r2SCAN+rVV10 predicts that the reaction C-C + HBr → C-Br + H-C of one molecule with one C-C bond in amorphous C96H54 (a-C:H, [H] = 36 at.%) (reactant complex, at a typical 1.58 Å C–C bond, attacked C bonded to 2 H and 2 C, leaving C to 1 H and 3 C at 101°, 106° and 113° to the bond) (remark: the glass is a bond-switching model) has a Bader charge of the attacked C of 0.04 e, a Bader charge of the leaving C of 0.06 e, a Bader charge of the molecule's Br of -0.12 e and a Bader charge of the transferred H of 0.13 e.